tetragonal BrI₃In₂La₂O₄ (space group I4mm, tetragonal) was studied in MACE-MPA-0+D3(BJ) (machine-learned potential), where its E_form equals -2.13 eV/atom. Cr3Ir (space group Immm) was studied in r²SCAN, where its E_form equals 0.22 eV/atom. Within r²SCAN, tetragonal AsSbU (space group P4/nmm, tetragonal) is found to have an E_form of -0.75 eV/atom. tetragonal BCaPt₃ (space group P4mm, tetragonal) was studied in r²SCAN, where its E_form equals -0.78 eV/atom. Within LDA, tetragonal CrIr₃La₂P₄ (space group P-4m2, tetragonal) (remark: doubtful: it includes the strain energy of another functional's geometry) is found to have an E_form of -1.00 eV/atom. hexagonal Bi₂Hf₆Zn (space group P-62m, hexagonal) was studied in PBEsol, where its E_form equals -0.23 eV/atom. cubic Ag₃NaTe₄V (space group P-43m, cubic) was studied in PBEsol, where its E_form equals -0.20 eV/atom. KNaBi2Ti4O12 (space group Amm2) was studied in r²SCAN, where its E_form equals -2.68 eV/atom. tetragonal AsAu₅V (space group P4/mmm, tetragonal) was studied in PBEsol (remark: not the ground state), where its E_form equals 0.13 eV/atom. Within r²SCAN, CaCoNi2Ga4 (space group R-3m) is found to have an E_form of -0.38 eV/atom. Within PBEsol, NaAg3HfS4 (space group Imm2) is found to have an E_form of -0.71 eV/atom. Within r²SCAN, rhombohedral Ca₄LiSn₂ (space group R-3m, rhombohedral) is found to have an E_form of -0.63 eV/atom. Within PET-OMat-S (machine-learned potential), tetragonal P₂Pd₂Y (space group P4/nmm, tetragonal) is found to have an E_form of -0.91 eV/atom. rhombohedral C₂PbSi₂ (space group R3m, rhombohedral) was studied in TM (remark: doubtful: it includes the strain energy of another functional's geometry), where its E_form equals 0.46 eV/atom. rhombohedral NSiTi₂ (space group R-3m, rhombohedral) was studied in LDA (remark: doubtful: it includes the strain energy of another functional's geometry), where its E_form equals -1.39 eV/atom. tetragonal Co₂CuZr₃ (space group P4/mmm, tetragonal) was studied in PBEsol, where its E_form equals -0.26 eV/atom.